When a surface Al atom (bonded to 5 O, and to N of the adsorbate; 1.9 Å below the adsorbate-free surface's top heavy atom) beside intact adsorbed 1,2,4-triazole on amorphous Al2O3 with 7.2 OH groups/nm² (coverage 0.90 per nm²) is calculated with PBEsol ΔSCF on r²SCAN+rVV10 geometries (remark: one small patch, and a learned potential made the glass; the surface is metastable, as it has a lower form; its calibration, in a metal, may not carry over), the core-level Al 2p3/2 binding energy (from the vacuum level of the adsorbate-free surface, calibrated to one measured line) is 79.41 eV.